{"formula": "Al8SbAs7", "sg": "No. 216", "case": "copper replacing aluminum, an ordered alloy, on the 16e site with 3 As + 1 Sb neighbours at a mean 2.49 Å", "xc": "DFT (r2SCAN)", "nearest-neighbour Cu–As distance, charge state -1 [Å]": 2.38, "off-centre displacement of the Cu atom at charge -1 [Å]": 0.14, "nearest-neighbour Cu–As distance, charge state -2 [Å]": 2.37, "off-centre displacement of the Cu atom at charge -2 [Å]": 0.11}
{"formula": "HfSiO4", "sg": "No. 141", "case": "hydrogen interstitial defect paired with lanthanum replacing hafnium, charge +1, spin 1/2, about C1 symmetry, nucleus: Si with 4 O at 1.60 to 1.65 Å, 1.65 Å from the atom with the most spin", "xc": "hybrid DFT (HSE06)", "remark": "the defect's images may have set the spin's place", "Voronoi spin population of the atom [electrons]": -0.007, "atomic s spin population ρs (PAW sphere) [electrons]": -0.003, "atomic p spin population ρp (PAW sphere) [electrons]": -0.007, "d contribution to the site's PAW-sphere spin magnetisation [electrons]": 0.001}
{"formula": "reaction Cu(P(CH3)3)(Cp)* → Cu(cyclo[CCHCHCHCH])(P(CH3)3)* + H* on Al-terminated θ-CuAl2(001) precovered with 3.3 (Cp) per nm²", "case": "1.83 nm² cell", "xc": "harmonic transition-state theory on r2SCAN+rVV10//rev-vdW-DF2", "remark": "the same calculation in rev-vdW-DF2 missed its lab check on clean surfaces' barriers; the surface itself rearranges; the layer rearranges into a higher form than its reference, and a lower one may exist; the search may have missed a lower arrangement of the layer; may be too fast, as any rise to the separated fragments isn't counted", "log10 of the forward rate constant in s⁻¹ at 200 °C": 2.4, "log10 of the forward rate constant in s⁻¹ at 300 °C": 3.9, "log10 of the forward rate constant in s⁻¹ at 400 °C": 5.0}
{"formula": "interstitial-type O defect near the boundary of non-crystalline HfO2 on non-crystalline InGa3Zn2O8", "case": "0.7 Å into the amorphous HfO2 from interface 1, bonded to 2 O at charge +2, bonded to 2 Hf + 2 Zn at charge -2", "xc": "DFT (r2SCAN)", "remark": "one site in one model; a metastable level in HSE06; the glass itself may hold the carrier; includes a wider rearrangement of the stack; not converged with the cell's size; the same calculation in HSE06 missed its lab check", "0/-1 CTL referenced to the VBM of amorphous InGa3Zn2O8 [eV]": 1.22}
{"formula": "amorphous In-Ga-Zn oxide (In:Ga:Zn = 3:2:1)", "case": "Ga atom (neighbours O at 1.82, 1.86, 1.88 and 1.93 Å; nearest metal In at 3.10 Å; 3.34 Å from the defect) at an O vacancy holding one H (charge 0; as H on metal; the missing O was bonded to 4 In; nearest metals In at 2.1 Å, In at 2.1 Å, In at 2.1 Å, In at 2.6 Å and In at 2.9 Å)", "xc": "LAK on r2SCAN geometries", "remark": "not checked against measurements; a learned potential made the glass; it may ionize in a larger cell; the isotropic part lacks core polarization; this form is never the stable one in HSE06", "a_iso for ⁶⁹Ga [MHz]": 27.4, "smallest-magnitude principal value of the ⁶⁹Ga hyperfine tensor [MHz]": 25.3, "gallium-69 principal hyperfine parameter A of intermediate magnitude [MHz]": 26.5, "principal ⁶⁹Ga hyperfine coupling constant of largest magnitude [MHz]": 30.4}
{"formula": "Se-substituted AlAs (F-43m, As-site dopant fraction 6.25%, dopant concentration 1.4×10²¹ cm⁻³)", "case": "periodic array of neutral dopants, at the undoped r2SCAN lattice, no spin-orbit coupling", "xc": "LAK on r2SCAN geometries", "remark": "not checked against measurements", "free-electron count per dopant": 1}
{"formula": "Ga2O3 in the amorphous phase", "case": "O atom (bonded to 3 Ga; 2.82 Å from the defect) at interstitial H (charge +1; as a hydroxyl; nearest metals Ga at 2.4 Å, Ga at 2.5 Å, Ga at 2.8 Å, Ga at 3.0 Å and Ga at 3.1 Å)", "xc": "LAK on r2SCAN geometries", "remark": "such values missed their lab check; a learned potential made the glass; includes a lasting rearrangement of the glass", "¹⁷O NMR quadrupolar coupling parameter C_Q [MHz]": 4.94}
{"formula": "Cl/Si(100), coverage 3.4 Cl nm⁻², adsorbed on the clean p(2×2) buckled-dimer reconstruction", "case": "1.18 nm² cell", "xc": "r2SCAN+rVV10", "remark": "this method missed its lab check on level shifts", "valence band maximum of the slab's upper half relative to vacuum [eV]": -5.75, "CBM of the slab's upper half vs. vacuum [eV]": -5.04}
{"formula": "reaction Ru(dmpd)2* → Ru(dmpd)* + dmpd* on Ru(10-11)", "case": "dmpd: 2,4-dimethylpentadienyl", "xc": "rev-vdW-DF2", "remark": "this method missed its lab check; the path may rise further; only an estimate, as no saddle converged", "intrinsic activation energy of the surface step, from the adsorbed reactant [eV]": 0.19, "saddle-point energy with respect to the gaseous reactant [eV]": -1.63}
{"formula": "non-crystalline In–Ga–Zn oxide with [In]:[Ga]:[Zn] = 4:2:3", "case": "In atom (neighbours O at 2.11, 2.13, 2.14, 2.15 and 2.18 Å; nearest metal Zn at 3.11 Å; 7.48 Å from the defect) at an O vacancy holding one H (charge 0; as H on metal; the missing O was bonded to 2 In and 1 Zn; nearest metals Zn at 1.8 Å, In at 1.8 Å, In at 3.3 Å, Ga at 3.5 Å and In at 3.5 Å)", "xc": "LAK on r2SCAN geometries", "remark": "not checked against measurements; a learned potential made the glass; it may ionize in a larger cell; the isotropic part lacks core polarization; this form is never the stable one in HSE06", "isotropic hyperfine constant A_iso of ¹¹⁵In [MHz]": 96.0, "weakest principal hyperfine coupling to the indium-115 nucleus [MHz]": 93.0, "¹¹⁵In hyperfine coupling tensor principal component (intermediate in magnitude) [MHz]": 94.0, "¹¹⁵In hyperfine coupling tensor principal component (largest in magnitude) [MHz]": 102}
{"formula": "GeSe glass", "case": "reaction Ge-Ge + HF → Ge-F + H-Ge of one molecule with one Ge-Ge bond, at one 2.62 Å bond picked for a low transition state, with the attacked Ge bonded to 2 Se and 2 Ge, and the leaving Ge to 1 Se and 2 Ge at angles of 81° and 101° to the bond, in the product", "xc": "r2SCAN+rVV10", "remark": "a learned potential made the glass; other bonds change too", "distance between the attacked and leaving Ge atoms [Å]": 3.42, "internuclear distance r between the attacked germanium and the fluorine of the attacking molecule [Å]": 2.26, "distance d(F–H) between the molecule's F and the H being transferred [Å]": 2.13, "distance of the transferred hydrogen atom from the leaving germanium atom [Å]": 1.53}
{"formula": "rutile TiO2 with 1 Ti replaced by Lu and 1 O by F in a supercell of 16 formula units", "case": "lowest arrangement found, stress-free, space group Cm, the ideal rutile cell's axes a ≤ b, single domain at 0 K and fixed strain", "xc": "DFT-LDA", "remark": "the same calculation in r2SCAN+rVV10 missed its lab check; the rutile cell can't hold a distortion that may lower it; the cell is polar, so this may be a frozen ferroelectric's response; undoped rutile TiO2 comes out much too soft", "effective k value along c over ±1 MV/cm": 278, "induced polarization at 1 MV/cm in the stiffer direction along the c axis [μC cm⁻²]": 24.05, "Wst at 1 MV/cm (along c, stiffer sense) [J/cm³]": 9.05, "induced dipole moment per unit volume at 1 MV/cm along +c or −c, whichever is dielectrically softer [μC cm⁻²]": 24.92, "stored energy density at 1 MV/cm along c (softer field polarity) [J/cm³]": 9.52}
{"formula": "in-plane diffusion of Ru in the Σ = 7 (321)[-111] symmetric tilt grain boundary of Rh (fcc)", "xc": "RPBE", "remark": "the same calculation in r2SCAN missed its lab check; not relaxed in its magnetic state", "E_seg relative to the most stable bulk Rh site (negative = bound) [eV]": -0.04}
{"formula": "[HfCl3(H2O)4]⁺(aq)", "case": "pentagonal bipyramidal, singlet", "xc": "ωB97M-V/SMD//B3LYP-D4 with 12 explicit outer waters", "total IAO charge on the outer water molecules [e]": 0.60}
{"formula": "monoclinic HfO2 (-111) slab, initially bare and then modified by exchanging O for 2 Cl (3.1 per nm²)", "case": "recoil ejection of Hf from the surface, kick along the outward normal to the Hf atom, which has 5 Hf-O and 1 Hf-Cl bonds to the surface and lies 2.63 Å below the highest atom, 1.31 nm² cell at 0 K, one trajectory after a recoil of 22.56 eV, the departing fragment being the kicked atoms with any ligands that hung on them, less any that have broken away", "xc": "r2SCAN molecular dynamics", "remark": "may be off, as the trajectory didn't conserve energy well", "sphere-integrated spin magnetization of the escaping fragment at 456.04 fs [μ_B]": 0.00}
{"formula": "reaction Zr(Cp)* → Zr(cyclo[CCHCHCHCH])* + H* on Al-terminated D023-ZrAl3(110)", "xc": "rev-vdW-DF2", "remark": "this method puts whole depositions too far uphill", "ΔrE for separately adsorbed species [eV]": 0.56}
{"formula": "hydroxylated α-Al2O3(0001) with 15.3 bridging OH/nm²", "case": "reaction O-WCl4* + H2O → O-WCl3(OH)* + HCl (co-reactant's ligand exchange; following O-H* + WCl5 → O-WCl4* + HCl; the grafted W is bonded to one O of the surface), 1.37 nm² cell", "xc": "transition-state theory on r2SCAN+rVV10", "remark": "this method missed its lab check on barriers", "log10 of the rate coefficient in s⁻¹ for crossing the barrier out of the adsorbed state at 300 °C": 5.1, "log10 of the rate coefficient in s⁻¹ for crossing the barrier out of the adsorbed state at 400 °C": 6.1}
{"formula": "the reaction MoCp2Cl* → MoCp2* + Cl* on Mo(110)", "xc": "harmonic transition-state theory on optB88-vdW//rev-vdW-DF2", "remark": "the same calculation in rev-vdW-DF2 missed its lab check on barriers; an adsorbate's ring lies on the surface, and has nearly left its metal", "log10 of the forward rate constant in s⁻¹ at 200 °C": 11.6, "log10 of the forward rate constant in s⁻¹ at 300 °C": 11.8, "log10 of the forward rate constant in s⁻¹ at 400 °C": 11.9, "log10 kb (s⁻¹ per site, unit coverages) at 300 °C": 8.6}
{"formula": "aqueous oxidation of the Si-H bond of an edge Si(OH)-H group on an H-capped ten-atom silicon cage modelling the Si(100) face, by H2O2 with HCl", "case": "3 further explicit waters, etchant at 1 mol/L, its parts already together, multistep oxidation", "xc": "ωB97M-V/C-PCM//B3LYP-D4", "remark": "this method missed its lab check; in ωB97M-V/SMD it lies below a neighboring minimum, so is no barrier from that side", "Gibbs energy ΔG of transition state 2 (transfer of hydrogen) relative to the infinitely separated reactants at 25 °C [kJ/mol]": 37.4}
{"formula": "OH-terminated anatase TiO2(001) with 4.7 terminal OH groups per nm²", "case": "reaction O-Ti(OMe)3* + H2O → O-Ti(OH)(OMe)2* + MeOH (co-reactant's ligand exchange; following O-H* + Ti(OMe)4 → O-Ti(OMe)3* + MeOH; the grafted Ti is bonded to one O and one OH of the surface), 1.28 nm² cell", "xc": "ωB97M-V//r2SCAN+rVV10", "remark": "not checked against measurements", "adsorption energy prior to reaction, negative for binding [eV]": -0.78, "ΔE_rxn from the separated reactants to the separated products [eV]": 0.62, "ΔE_rxn from the separated reactants to the separated products, at the most favourable site found [eV]": 0.12, "energy change from separated reactants to products still adsorbed on the surface [eV]": 0.11, "product desorption energy [eV]": 0.50}
{"formula": "non-crystalline Ga-Zn oxide of metal composition Ga:Zn = 1:1", "case": "O atom (neighbours Ga at 1.82 Å (which has 4 O), Zn at 1.89 Å (3 O), Ga at 1.91 Å (4 O); 2.81 Å from the defect) at an O vacancy (charge 0; the missing O was bonded to 2 Ga and 1 Zn; nearest metals Zn at 1.4 Å, Ga at 1.7 Å, Ga at 3.0 Å, Ga at 3.1 Å and Ga at 3.4 Å)", "xc": "LAK ΔSCF on r2SCAN geometries", "remark": "not checked against measurements; a learned potential made the glass", "EB(O 1s) − ⟨EB(O 1s, defect-free film)⟩ [eV]": 0.49}
{"formula": "single Hf adatom on bare CoSi2(111), ending in a Si-Co-Si trilayer", "xc": "r2SCAN+rVV10", "remark": "this method missed its lab check on metal adatoms", "energy of adsorption from the free atom (negative for stable adsorption) [eV]": -7.940}
{"formula": "aqueous conversion of [Fe(C8H4O4)(H2O)4]⁺ (octahedral, sextet, ligand bound by 2 carboxyl O) to [Fe(C8H5O4)(OH)(H2O)3]⁺ (octahedral, sextet, ligand bound by 2 carboxyl O, protonated at carboxyl O)", "case": "balanced by liquid water; ligand, in any protonation state: phthalate", "xc": "LC-ωPBE-D3(BJ)/SMD//B3LYP-D4 with no outer waters", "remark": "not checked against measurements", "standard free energy change ΔG° at 25 °C [kJ/mol]": 11.7}
{"formula": "fluorinated (-111) surface of monoclinic HfO2 with 18.3 F atoms per nm²", "case": "reaction HfCl3* + F* → Hf vacancy + HfFCl3(g) at a top Hf atom (originally bonded to 6 F; already out on the surface, 6.3 Å from its lattice site), in a rebuilt form of the surface, 1.31 nm² cell", "xc": "RPBE//r2SCAN+rVV10", "remark": "not checked against measurements; the surface has many rebuilt forms, and lower ones may exist; the surface is metastable, as it has a lower form", "etch product desorption energy [eV]": 0.57}
{"formula": "interstitial H in amorphous Ga-Sn-Zn oxide (Ga:Sn:Zn = 1:2:4)", "xc": "HISS", "remark": "a learned potential made the glass; not checked against measurements; leaves out levels buried in the valence band", "std. dev. over sites of the occupied Kohn-Sham defect eigenvalue, charge -1, hydroxyl adjacent to two trapped electrons [eV]": 0.29}
{"formula": "zinc-blende ZnS", "case": "zirconium replacing zinc", "xc": "hybrid DFT (HSE06)", "remark": "less sure for a partly filled d or f shell; the host's gap may be too narrow", "E(+1/+2) - E_VBM [eV]": 1.70, "E_CBM - E(+1/+2) [eV]": 1.67, "E(0/+1) - E_VBM [eV]": 2.71, "E_CBM - E(0/+1) [eV]": 0.67}
{"formula": "gas-phase dissociation CoEt(CO)4⁺ → CoEt(CO)3 + CO⁺", "xc": "ωB97M-V//ωB97X-D3(BJ)", "remark": "not checked against measurements; the double hybrid and the other functionals disagree", "D(0 K) [eV]": 7.84}
{"formula": "diamond-cubic Ge", "sg": "Fd-3m", "case": "C on Ge's site next to C on Ge's site, net spin 1 μB at charge -1 and 0 μB at charge -2", "xc": "DD-r2SCAN", "remark": "the spin is unsure; the pair isn't bound at some charges; such barriers missed their lab check, and real ones can be far lower", "classical electron trapping barrier from configuration-coordinate potential energy curves, defect charge -1 before capture [eV]": 0.00, "Marcus barrier height for electron trapping at the defect with charge -1 [eV]": 0.00, "ΔEb for h⁺ capture (Marcus), initial charge state -2 [eV]": 0.56}
{"formula": "Cl diffusion along the Σ9 (114)[1-10] symmetric tilt grain boundary in fcc Cu", "xc": "DFT (r2SCAN)", "remark": "this method missed its lab check; may depend on the cell's width", "migration activation energy Em of interstitial(cy) Cl parallel to [22-1] [eV]": 1.72}
{"formula": "the aqueous cleavage of the Si-O bond of Si(OH)3-OPO(OH)2 (a cluster model of phosphosilicate glass) by F⁻ with NH4⁺", "case": "3 further explicit waters, etchant at 1 mol/L, its parts already together, associative path", "xc": "ωB97M-V/SMD//B3LYP-D4", "remark": "this method missed its lab check", "free energy of activation ΔG_act (25 °C, max. rise from reactants or any prior minimum) [kJ/mol]": 32.1, "common logarithm of the transition-state theory (TST) rate per bond per second with 1 molar pre-associated etchant at 25 °C": 7.2}
{"formula": "GaAlAs2 (P-4m2) with Be on 6.25% of the Ga sites (6.8×10²⁰ cm⁻³)", "case": "ordered alloy, periodic array of neutral dopants, at the undoped r2SCAN lattice, no spin-orbit coupling", "xc": "DFT (r2SCAN)", "remark": "not checked against measurements", "distance of the Fermi level below the top of the valence band when as many holes are added to the undoped host's rigid bands [eV]": 0.186, "N(EF) of the undoped host with rigid bands at the same hole concentration [per eV per cm³]": 5.9e+21}
{"formula": "interstitial O near the interface of HfO2 on Si(001)", "case": "0.5 Å into the Si from interface 2, the lower (001) face of Si against HfO2, bonded to 2 Si at charge 0", "xc": "TASK", "remark": "one site in one model; shallow levels aren't counted", "charge state stable for all Fermi levels in the Si band gap [e]": 0.00}